| Formula | Symmetry | Case | Functional | Result | expt. |
|---|---|---|---|---|---|
| LiAlGe | I4_1md, #109 | - | PET-OMat-S (machine-learned potential) | single-crystal elastic constant C11 65.88 GPa; single-crystal elastic constant C12 16.27 GPa; single-crystal elastic constant C13 35.79 GPa; single-crystal elastic constant C33 123.1 GPa; single-crystal elastic constant C44 -3.90 GPa | - |
| Al2PSb | P-4m2, #115 | uniaxial strain ε = -0.75% along [001] | LAK | volume per atom 25.3 Å³ per atom | - |
| C | R-3m, #166 | - | r2SCAN+rVV10 | calculated bandgap 0.00 eV | C (diamond II, Fd-3m): band gap = 5.47 eV |
| Ag2Sn | R-3m, #166 | - | MACE-MPA-0 (machine-learned potential) | volume per atom 20.9 Å³ per atom | - |